optPBE-vdW gives NbPdRh$_2$ (P4/mmm) a N(E) within ~0.4 eV of E$_F$ of 0.690 states/eV per atom. r²SCAN gives a neutral Si-on-C antisite in Sn2Si5C (Pm) (32-atom cell) a N(E) within ~0.4 eV of E$_F$ of 0.179 states/eV per atom. r2SCAN-L gives Au$_6$Ga$_2$Sr (C2/m) a N(E) within ~0.4 eV of E$_F$ of 0.338 states/eV per atom. r2SCAN-L gives ScIr3B2 (P6/mmm) (remark: doubtful: the cell's symmetry or starting geometry may have kept it from a lower structure) a N(E) within ~0.4 eV of E$_F$ of 0.401 states/eV per atom. HISS gives RhTa$_4$V$_3$ (P4/mmm) a N(E) within ~0.4 eV of E$_F$ of 0.832 states/eV per atom. PBEsol+SOC gives Mn substituting for Al (site 1 of 2) in D022 VAl3 (I4/mmm) (3.7% Mn) a N(E) within ~0.4 eV of E$_F$ of 0.399 states/eV per atom, a total spin magnetic moment of the cell of 4.171 μ_B, a largest local spin magnetic moment μ$_{spin}$ of 3.080 μ_B and a maximum on-site orbital magnetic moment (absolute value) of 0.023 μ_B. DFT-LDA predicts that a neutral As-site vacancy ($\mathrm{V_{As}}$) in AsNTi$_2$ (P6$_3$/mmc) (32 atoms/cell) has a N(E) within ~0.4 eV of E$_F$ of 0.463 states/eV per atom. DFT-LDA predicts that Ag3ZnIn3 (P63/mmc) has a N(E) within ~0.4 eV of E$_F$ of 0.322 states/eV per atom.